Calculated properties

Calculations on Ta3RhIr2 (P4/mmm) with r2SCAN yield a plasma frequency of 7.14 eV, a square root of the mean-square Fermi velocity of 6.63 ×10⁵ m/s, a ρ0λ product of 6.70 ×10⁻¹⁶ Ω m², a smallest principal plasma frequency of 6.73 eV, a largest principal value of ωp of 7.34 eV and a ρ0λ along the best axis of 6.16 ×10⁻¹⁶ Ω m².